Compound & Symmetry & Case & Theory & Remark & Result \\
\hline
Sr3In2P4 & Pnnm & holes & r²SCAN + SOC & The undoped crystal's own electrons and holes change the coefficient by 10 μV/K or more up to 10¹⁸ per cm³ at 900 K, and the second set's often at heavier doping and lower temperature too. Those values hang on the gap, and on giving electrons and holes the same relaxation time. r2SCAN usually makes a gap too narrow. HSE06 gives these bands a gap of 1.33 eV & Seebeck coefficient at 300 K (doping 1e+18 per cm³) 445 μV/K; Seebeck coefficient at 300 K (doping 1e+19 per cm³) 255 μV/K; Seebeck coefficient at 300 K (doping 1e+20 per cm³) 114 μV/K; Seebeck coefficient at 300 K (doping 1e+21 per cm³) 44 μV/K \\
In$_6$Se$_7$ & P2$_1$/m, #11 & p-type carriers & r²SCAN + SOC & The undoped crystal's own electrons and holes change the coefficient by 10 μV/K or more up to 10¹⁹ per cm³ at 300 K, up to 10¹⁹ at 600 K and up to 10²⁰ at 900 K, and the second set's often at heavier doping and lower temperature too. Those values, of which some even have their sign reversed, hang on the gap, and on giving electrons and holes the same relaxation time. r2SCAN usually makes a gap too narrow. HSE06 gives these bands a gap of 0.30 eV & Seebeck coefficient at 300 K (doping 1e+18 per cm³) 63 μV/K; Seebeck coefficient at 300 K (doping 1e+19 per cm³) 167 μV/K; Seebeck coefficient at 300 K (doping 1e+20 per cm³) 64 μV/K; Seebeck coefficient at 300 K (doping 1e+21 per cm³) 20 μV/K \\
KCuZrSe$_3$ & Cmcm, #63 & - & r²SCAN + SOC & The undoped crystal's own electrons and holes change the coefficient by 10 μV/K or more up to 10¹⁹ per cm³ at 600 K and up to 10¹⁹ at 900 K, and the second set's often at heavier doping and lower temperature too. Those values hang on the gap, and on giving electrons and holes the same relaxation time. r2SCAN usually makes a gap too narrow. HSE06 gives these bands a gap of 0.96 eV & undoped carriers of each sign (300 K) 3.3e+15 per cm³; undoped carriers of each sign (600 K) 1.1e+18 per cm³; undoped carriers of each sign (900 K) 1e+19 per cm³ \\
CaCuF$_4$ & I4/mcm, #140 & - & r²SCAN & - & nearest neighbours (Cu–F) 1.89 Å; nearest neighbours (Ca–F) 2.35 Å \\
lithium niobate-type magnesium metatitanate & - & - & r²SCAN & - & strongest infrared line 408 cm-1; strongest infrared line's intensity 1663 km/mol; total infrared intensity 6573 km/mol; highest polar longitudinal frequency 834 cm-1 \\
Rb2PdI2Br4 & I4/mmm & - & HSE & - & electronic permittivity 7.47; refractive index 2.73; birefringence 1.614; reflectance below the gap 0.216; electronic polarisability 49.0 Å³ per formula unit \\
RbPaF$_6$ & Cmme, #67 & p-type carriers & HSE06 + SOC & The holes are so heavy that they may hop rather than move in bands, which the calculation assumes & Seebeck coefficient at 600 K (doping 1e+18 per cm³) 818 μV/K; Seebeck coefficient at 600 K (doping 1e+19 per cm³) 620 μV/K; Seebeck coefficient at 600 K (doping 1e+20 per cm³) 421 μV/K; Seebeck coefficient at 600 K (doping 1e+21 per cm³) 221 μV/K \\
Hf$_3$Pd$_4$Bi$_2$Sb$_2$ & I-42m, #121 & - & r²SCAN & signs depend on the cell's orientation & piezoelectric stress coefficient (e14) 0.06 C/m²; piezoelectric stress coefficient (e36) 0.13 C/m² \\